[r²SCAN on r²SCAN+rVV10 geometries] bare Rh(111) surface, Cl atom (bonded to Mo, and to Rh of the surface; one of 2 alike) of intact adsorbed MoOCl4, adsorption density 1.01 nm⁻² (remark: at best metastable, as a reacted form is lower): ground-state Bader charge of Cl = -0.48 e, Bader charge on Cl in the core-hole state, including the charge of the hole = -0.01 e, increase in the adsorbate's Bader electron population with the core hole (an overestimate of the charge transfer) = 0.70
[r²SCAN on r²SCAN+rVV10 geometries] hydroxylated hexagonal La2O3(0001) (10.0 OH/nm²), Cl atom (bonded to 2 La of the surface; accepting 3 H bonds from O) of reacted SiMe3Cl (split into C3H9Si (on O) and Cl (on La)), adsorption density 0.83 nm⁻² (remark: one of several forms of this termination; the surface is metastable, as it has a lower form; other products may be lower; a little less sure, as it converged slowly): Bader charge on Cl in the core-hole state, including the charge of the hole = 0.00 e, increase in the adsorbate's Bader electron population with the core hole (an overestimate of the charge transfer) = 0.16
[r²SCAN on r²SCAN+rVV10 geometries] hydroxylated (-111) face of monoclinic-phase ZrO2 bearing 4.5 bridging OH groups per square nanometer, Cl atom (bonded to Si, and to Zr of the surface; accepting an H bond from O) of intact adsorbed SiH2Cl2, adsorption density 0.75 nm⁻² (remark: at best metastable, as a reacted form is lower; a bond of the surface opens): ground-state Bader charge of Cl = -0.74 e, Bader charge on Cl in the core-hole state, including the charge of the hole = -0.01 e, increase in the adsorbate's Bader electron population with the core hole (an overestimate of the charge transfer) = 0.21
[r²SCAN on r²SCAN+rVV10 geometries] bare W(110) surface, Cl atom (bonded to Si) of intact adsorbed Si(nPr)Cl3, adsorption density 0.88 nm⁻² (remark: at best metastable, as a reacted form is lower; a charge-transfer final state, so the main line may lie higher): Bader charge on Cl in the core-hole state, including the charge of the hole = -0.09 e, increase in the adsorbate's Bader electron population with the core hole (an overestimate of the charge transfer) = 0.64
[r²SCAN on r²SCAN+rVV10 geometries] bare monoclinic HfO2(001), Cl atom (bonded to Al, and to 2 Hf of the surface; Cl-Al 2.26 Å, Cl-surface Hf 2.63 to 3.06 Å) of intact adsorbed AlCl3, coverage 0.95 per nm² (remark: the surface is metastable, as it has a lower form; at best metastable, as a reacted form is lower): ground-state Bader charge of Cl = -0.75 e, Bader charge on Cl in the core-hole state, including the charge of the hole = -0.02 e, increase in the adsorbate's Bader electron population with the core hole (an overestimate of the charge transfer) = 0.22
[r²SCAN on r²SCAN+rVV10 geometries] bare C54-TiSi2(001), Cl atom (bonded to Si, and to Ti of the surface; one of 2 alike) of intact adsorbed SiCl2, coverage 0.64 per nm² (remark: the thin slab distorts; the surface is metastable, as it has a lower form; at best metastable, as a reacted form is lower): ground-state Bader charge of Cl = -0.76 e, Bader charge on Cl in the core-hole state, including the charge of the hole = -0.12 e, increase in the adsorbate's Bader electron population with the core hole (an overestimate of the charge transfer) = 0.89
[r²SCAN on r²SCAN+rVV10 geometries] chlorine-passivated Si0.5Ge0.5(100)-2×1 surface (one Cl on each dimer atom), Cl atom (bonded to Si of the surface; Cl-surface Si 2.11 Å) of reacted Cl2 (split into 2 × Cl (on Si)), adsorption density 0.82 nm⁻² (remark: one random arrangement of the alloy; other products may be lower): ground-state Bader charge of Cl = -0.75 e, Bader charge on Cl in the core-hole state, including the charge of the hole = -0.10 e, increase in the adsorbate's Bader electron population with the core hole (an overestimate of the charge transfer) = 0.33
[r2SCAN] additional Cl atom in a-Ti35Al15N50, in one cell, at the highest saddle of the easiest endless path, with nearby atoms Al 2.14, Ti 2.32, Ti 2.36, Ti 2.63 Å away (remark: a learned potential made the glass): Cl Bader charge = -0.95 e, approximate partial volume of Cl = 22.3 Å^3, maximum atomic displacement in the host (occurring for N) = 0.91 angstrom
[r²SCAN on r²SCAN+rVV10 geometries] bare TiN(100), Cl atom (bonded to Ti of the surface; one of 2 alike) of intact adsorbed SOCl2, coverage 0.86 per nm² (remark: partly dissociated, with a bond stretched by over 18%; at best metastable, as a reacted form is lower): ground-state Bader charge of Cl = -0.56 e, Bader charge on Cl in the core-hole state, including the charge of the hole = -0.01 e, increase in the adsorbate's Bader electron population with the core hole (an overestimate of the charge transfer) = 0.65
[r²SCAN on r²SCAN+rVV10 geometries] bare, unpassivated (10-10) AlN, Cl atom (in Cl3Ti; bonded to Ti, and to Al of the surface; Cl-Ti 2.55 Å, Cl-surface Al 2.26 Å) of the adsorbed product of the step TiCl4 → TiCl3* + Cl*, adsorption density 1.08 nm⁻² (remark: the product may have lower forms): ground-state Bader charge of Cl = -0.77 e, Bader charge on Cl in the core-hole state, including the charge of the hole = -0.03 e, increase in the adsorbate's Bader electron population with the core hole (an overestimate of the charge transfer) = 0.21
[r²SCAN on r²SCAN+rVV10 geometries] bare Ta(110) surface, Cl atom (bonded to 4 Ta of the surface; one of 2 alike) of the adsorbed product of the step TiCl3* → TiCl2* + Cl* (earlier: TiCl4 dissociates at its bond to Cl), adsorption density 0.81 nm⁻² (remark: may be in another magnetic state; the product may have lower forms): ground-state Bader charge of Cl = -0.74 e, Bader charge on Cl in the core-hole state, including the charge of the hole = -0.18 e, increase in the adsorbate's Bader electron population with the core hole (an overestimate of the charge transfer) = 0.49
[r²SCAN on r²SCAN+rVV10 geometries] chlorinated rutile TiO2(110), with 2.6 terminal Cl and 2.6 bridging Cl per nm², surface Cl atom (bonded to Cl and Ti; 0.1 Å above the adsorbate-free surface's top heavy atom) beside reacted F2 (split into 2 × F (on Ti)), coverage 0.87 per nm² (remark: other products may be lower): ground-state Bader charge of Cl = 0.00 e
[r²SCAN on r²SCAN+rVV10 geometries] pristine surface of amorphous Al2O3, Cl atom (in Cl3Zr; bonded to Zr, and to Al of the surface) of reacted ZrCl4 (split into Cl3Zr (on Al and O) and Cl (on Al)), adsorption density 0.90 nm⁻² (remark: one small patch, and a learned potential made the glass; other products may be lower): ground-state Bader charge of Cl = -0.73 e, Bader charge on Cl in the core-hole state, including the charge of the hole = 0.02 e, increase in the adsorbate's Bader electron population with the core hole (an overestimate of the charge transfer) = 0.18
[r²SCAN on r²SCAN+rVV10 geometries] GaAs(110) with one OH adsorbed at each top-layer Ga site and one H at each top-layer As site, Cl atom (in Cl3Ti; bonded to Ti; accepting an H bond from O; one of 3 alike) of the adsorbed product of the step O-H* + TiCl4 → O-TiCl3* + HCl, adsorption density 0.74 nm⁻² (remark: the surface is metastable, as it has a lower form; the product may have lower forms): ground-state Bader charge of Cl = -0.57 e, Bader charge on Cl in the core-hole state, including the charge of the hole = 0.10 e, increase in the adsorbate's Bader electron population with the core hole (an overestimate of the charge transfer) = 0.22
[r2SCAN] hexagonal Ti5Si3 [No. 193], Cl_i migration, highest-lying saddle-point configuration for chlorine migration in the [001] direction, 3-fold coordinated by titanium: Bader charge on Cl = -0.98 e, QTAIM atomic basin volume of Cl = 18.3 Å^3
[r²SCAN on r²SCAN+rVV10 geometries] bare Al(111) surface, Cl atom (bonded to Ta; Cl-Ta 2.43 Å) of intact adsorbed TaCl5, adsorption density 0.91 nm⁻²: ground-state Bader charge of Cl = -0.64 e, Bader charge on Cl in the core-hole state, including the charge of the hole = -0.05 e, increase in the adsorbate's Bader electron population with the core hole (an overestimate of the charge transfer) = 0.77
[r²SCAN on r²SCAN+rVV10 geometries] pristine β-Si3N4(0001), Cl atom (in Cl2HSi; bonded to Si) of reacted SiHCl3 (split into Cl2HSi (on N and Si) and Cl (on Si)), adsorption density 0.67 nm⁻² (remark: the surface is metastable, as it has a lower form; other products may be lower): ground-state Bader charge of Cl = -0.73 e, Bader charge on Cl in the core-hole state, including the charge of the hole = 0.03 e, increase in the adsorbate's Bader electron population with the core hole (an overestimate of the charge transfer) = 0.21
[r²SCAN on r²SCAN+rVV10 geometries] Si(100)(2×1) with 0.5 ML NH2 and 0.5 ML H paired on each dimer, with NH2 confined to one side of the row, Cl atom (bonded to Ta; one of 5 alike) of intact adsorbed TaCl5, adsorption density 0.85 nm⁻²: ground-state Bader charge of Cl = -0.55 e, highest minus lowest initial-state Cl 2p3/2 core-level shift (CLS) among like atoms = 0.31 eV
[r²SCAN on r²SCAN+rVV10 geometries] SiO2(101) (α-cristobalite, single SiOH: 4.9 nm⁻²), Cl atom (in C6H18BiClSbSi2; bonded to Bi; accepting an H bond from O) of the adsorbed product of the step O-BiCl2* + Sb(SiMe3)3 → O-BiCl(Sb(SiMe3)2)* + SiMe3Cl (earlier: BiCl3 binds at O-H and loses Cl as HCl), adsorption density 0.61 nm⁻² (remark: the product may have lower forms; less sure, as electrons probably drifted into a level that the hole pulls down): Bader charge on Cl in the core-hole state, including the charge of the hole = 0.05 e, increase in the adsorbate's Bader electron population with the core hole (an overestimate of the charge transfer) = 0.14
[r²SCAN on r²SCAN+rVV10 geometries] bare, unpassivated (111) Cu2O, Cl atom (in C3H7Cl2Si; bonded to Si) of reacted Si(nPr)Cl3 (split into C3H7Cl2Si (on Cu and O) and Cl (on Cu)), adsorption density 0.81 nm⁻² (remark: another termination may be more stable; the surface is metastable, as it has a lower form; includes a rearrangement of the slab; other products may be lower): ground-state Bader charge of Cl = -0.75 e, Bader charge on Cl in the core-hole state, including the charge of the hole = 0.00 e, increase in the adsorbate's Bader electron population with the core hole (an overestimate of the charge transfer) = 0.21
[r2SCAN] orthorhombic RhSi [No. 62], Cl_i migration, Cl substitutional on a Si site by kick-out in the ground state, highest saddle of [010] migration, Cl coordinated by 3 Si + 2 Rh, host Si atoms off their lattice sites: Bader charge on Cl = -0.91 e, QTAIM atomic basin volume of Cl = 14.7 Å^3